Computed values

| Formula | Space group | Method | Site magnetic moment (max.) [μ_B] | Saturation magnetization [T] | Energy of the lowest non-ferromagnetic order relative to the ferromagnetic state [meV per magnetic atom] |
|---|---|---|---|---|---|
| TcCl2F2 | I-42m | r²SCAN | 1.63 | 0.00 | -62.9 |